DFT results

compound & space group & method & remark & alloy formation enthalpy from the P4mm parent compounds SrCaRu2Ge2 and SrCaRu2Si2 [meV per atom] \\
\hline
Sr2Ca2Ru4Si3Ge & I4mm, tetragonal & optB88-vdW & doubtful: it includes the strain energy of another functional's geometry & -3.174 \\